Calculated properties

According to BEEF-vdW, SrNiGe2 (space group R-3m, rhombohedral) has an E_f of -0.48 eV/atom.